At the PBE0-D3(BJ) level, the gas-phase reaction Y(tBu)3 → Y(tBu)2 + tBu (remark: not checked against measurements) shows an enthalpy of bond dissociation at 298 K of 223.5 kJ mol⁻¹ and a ΔS(298 K, 1 bar) for the reaction of 200 J/(mol K). At the ωB97M-V//ωB97X-D3(BJ) level, gaseous GaMe(OAc) (name: (acetato)(methyl)gallium) shows a cation relaxation energy (E_relaxed − E_neutral geometry) of -1.31 eV and an anion relaxation energy (E_relaxed − E_neutral geometry) of -0.59 eV. According to DD-PBE0 on HSE06 geometries, antisite Si on the N sublattice in beta-silicon nitride [P63/m, no. 176] (charge +2, spin 1/2, on the N site with 3 Si at a mean 1.73 Å, about C1 symmetry, nucleus: N with 3 Si at 1.71 to 1.74 Å, 2.97 Å from the atom with the most spin) has a ¹⁴N isotropic hyperfine coupling constant of 12.2 MHz, a ¹⁴N anisotropic hyperfine constant b (A∥ = a + 2b) of 3.73 MHz, a ¹⁴N quadrupole coupling constant e²qQ/h of -1.80 MHz and a net spin within the atom's Voronoi cell of 0.070 electrons. At the r2SCAN+rVV10 level, Pca2₁ HfO2 with 6.25% Sr on cation sites, compensated by vacancies on 3.12% of O sites ((001) film, equibiaxial strain -2%, one SQS realization, cell contents Hf30Sr2O62) (remark: not checked against measurements) shows a lattice parameter a of 5.153 angstrom, a b-axis lattice constant of 4.921 angstrom and a lattice parameter c of 5.163 angstrom. According to r²SCAN, an O atom (bonded to 1 In and 2 Ga; 3.78 Å from the defect) at interstitial H (charge +1; as a hydroxyl; nearest metals Zn at 2.4 Å, Zn at 2.5 Å, Zn at 2.5 Å, Zn at 2.6 Å and Ga at 2.8 Å) in amorphous oxide with a metal composition of In:Ga:Zn = 1:3:6 (remark: not checked against measurements; a learned potential made the glass; without the cell's charged background, about 0.2 eV higher per unit of positive charge; with the core hole its sign may differ) has an O 1s binding energy shift in the initial-state approximation, relative to the O mean in the pristine film of 0.89 eV and a ΔE_B(O 1s, initial state) with respect to the same site in the defect-free cell of 0.07 eV. At the dielectric-dependent range-separated hybrid r2SCAN level, S-site Ti in free-standing 2H-MoS2 single layer (remark: such values missed their lab check) shows a donor level (+1/0) above E_v of 0.77 eV, a donor level (+1/0) below E_c of 1.98 eV, an ε(+1/0) vs. vacuum of -5.89 eV, an acceptor level (0/-1) above E_v of 2.46 eV, an acceptor level (0/-1) below E_c of 0.30 eV and an ε(0/-1) vs. vacuum of -4.20 eV. According to PBE0-D3(BJ)//ωB97X-D3(BJ), the gas-phase dissociative ionization e⁻ + Al(CH2Ph)Cl2 → AlCl2 + CH2Ph⁺ + 2 e⁻ (remark: not checked against measurements) has an E_th (thermochemical, 0 K) of 10.14 eV. According to PBE0-D3(BJ)//ωB97X-D3(BJ), the electron-induced ion-pair dissociation of gaseous Ni(CO)2(OH2) into CO⁺ and Ni(CO)(OH2)⁻ (remark: not checked against measurements) has an E_th (thermochemical, 0 K) of 14.93 eV.